Computed values

formula  symmetry  case  theory  remark  result
ordered AlAs0.875Sb0.125  R3  -  LDA  -  optical transition energy (median) 3.282 eV
Ca2MgWO6  P21/c  -  r2SCAN  -  optical transition energy (median) 8.548 eV
ditantalum pentoxide (Ta2O5)  C2/m  -  HSE06+BSE  -  optical transition energy (median) 7.264 eV
K2SrPbGe2O7  P3  -  LAK  -  optical transition energy (median) 8.441 eV
S5 Se2 Te1 Zn8  P3m1  +1.5% biaxial strain parallel to (0001)  r2SCAN  -  optical transition energy (median) 6.102 eV; total energy per atom referenced to zero strain 3.919 meV atom⁻¹; average in-plane stress (tensile positive) 2.038 GPa
Bi1 In2 La1 O6  Pmn21  +1% biaxial strain parallel to (010)  r2SCAN  -  optical transition energy (median) 7.149 eV
Br6 Ge2 Sn1  C2/m  -  LDA  -  optical transition energy (median) 4.682 eV
Bi1 Br1 Po1  P3m1  uniaxial strain ∥ [11-20]: +3%, transverse dimensions constant  r2SCAN+rVV10  -  optical transition energy (median) 3.268 eV; total energy per atom referenced to zero strain 4.964 meV atom⁻¹; stress along the uniaxial loading direction (positive for tension) 1.483 GPa
elemental nitrogen (N)  C2221  external pressure of 1.5 GPa  rev-vdW-DF2  -  optical transition energy (median) 10.53 eV
Cs1 O8 Sc1 Se2  P-3m1  same cell size and shape as ScTlSe2O8  PBEsol  -  optical transition energy (median) 9.351 eV
F5 H1 Hf1 K2  Amm2  -  PBEsol  -  optical transition energy (median) 11.33 eV
gamma-trisilicon tetranitride  -  +1.5% biaxial strain parallel to (111)  TM  -  optical transition energy (median) 9.971 eV; total energy per atom referenced to zero strain 9.027 meV atom⁻¹; average in-plane stress (tensile positive) 11.74 GPa
akimotoite (magnesium metasilicate)  -  -3% biaxial strain parallel to (11-20)  TASK  -  optical transition energy (median) 16.81 eV
calcium fluoride hydride (CaHF)  P-43m  -  r2SCAN  -  optical transition energy (median) 9.382 eV; energy difference ΔE with respect to the F-43m ordered configuration -7.293 meV atom⁻¹
Au2 F8 Mg1  I422  -  PBEsol  -  optical transition energy (median) 6.626 eV; harmonic mean of the directional hole effective masses 2.004 m0
Al4 As3 Ga4 P5  Pmm2  external pressure of 4 GPa  PBEsol+D3(BJ)  -  optical transition energy (median) 4.482 eV
Ag2 Rb2 Se4 Zr1  C222  external pressure of 2 GPa  TASK  -  optical transition energy (median) 6.579 eV
Cr2 Mo1 S2 Se4  P3m1  -  r2SCAN+rVV10  -  optical transition energy (median) 3.053 eV
BaF2  P63/mmc  -  HSE06+BSE  -  optical transition energy (median) 11.71 eV
NaGaTe2  P-4m2  -0.5% biaxial strain in the (001) plane  HLE17  -  optical transition energy (median) 4.824 eV
Ca3 F2 Sn1  Cmcm  external pressure of 1 GPa  PBEsol  -  optical transition energy (median) 2.163 eV
Ca1 Cl6 Ti1  R-3  -  HLE17  -  optical transition energy (median) 5.415 eV
monogermane (GeH4)  P212121  -  rev-vdW-DF2  -  optical transition energy (median) 8.123 eV
carbon dioxide (CO2)  P42/mnm  external pressure of 8 GPa  DSH  doubtful: the result may have an error that comes from the set-up or the analysis  optical transition energy (median) 15.48 eV
fergusonite LuNbO4  C2/c  +4.5% biaxial strain in the (001) plane  PBEsol  -  optical transition energy (median) 8.068 eV; total energy per atom referenced to zero strain 16.60 meV atom⁻¹
Ca1 Ge8 Mg3 O20  Pm  -  PBEsol  -  optical transition energy (median) 9.884 eV
CdNb2O6  C2/m  -3.6% biaxial strain in the (001) plane, other dimensions held  r2SCAN  -  optical transition energy (median) 8.060 eV; total energy per atom referenced to zero strain 37.05 meV atom⁻¹; average in-plane stress (tensile positive) -12.58 GPa
Bi2 Li1 Nb1 O6  R3  R3 atomic arrangement with 67% mixed pairs  PBEsol  doubtful: a label or description may not fit the structure that was computed  optical transition energy (median) 5.460 eV; total energy minus that of the R3 configuration in which 71% of pairs are unlike 56.37 meV atom⁻¹
Al1 Lu1 O8 Ta2  P2  -  PBEsol  -  optical transition energy (median) 8.213 eV
YInTa2O8  P2  on the lattice of LaYTa2O8  r2SCAN  -  optical transition energy (median) 8.257 eV
magnesium dicarbide (MgC2)  P42/mnm  +1.6% equibiaxial strain in (001), other strain components zero  PBEsol  -  optical transition energy (median) 6.411 eV; total energy per atom referenced to zero strain 4.420 meV atom⁻¹; average in-plane stress (tensile positive) 3.695 GPa
Mg2HgZnTe4  P3m1  -  r2SCAN  -  optical transition energy (median) 4.756 eV